Calculated properties

| formula | system | functional | remark | ground-state q<sub>Bader</sub>(Hf) [e] | net Bader charge of the core-ionized hafnium atom, core-hole charge included [e] |
|---|---|---|---|---|---|
| clean m-HfO<sub>2</sub>(-111) | surface Hf atom (bonded to 6 O, and to Cl of the adsorbate; 0.9 Å below the adsorbate-free surface's top heavy atom) beside the adsorbed product of the step SiMe3Cl → SiMe3* + Cl*, surface coverage 0.76 nm⁻² | r²SCAN on r²SCAN+rVV10 geometries | the product may have lower forms | 2.64 | 2.75 |